Al3HfIr4 (P4/mmm), neutral vacancy on the Ir sublattice (VIr), 32-atom cell by DFT-r2SCAN => near-Fermi-level density of states (DOS, window half-width ≈ 0.4 eV) 0.280 states/eV per atom
Sc6As5Se (C2/m), neutral Se-on-As antisite (site 3 of 3), 36-atom cell by r²SCAN+rVV10 => near-Fermi-level density of states (DOS, window half-width ≈ 0.4 eV) 0.250 states/eV per atom